Simulation summary

RhSnAs (No. 14) by hybrid DFT (HSE06) → calculated band gap 0.00 eV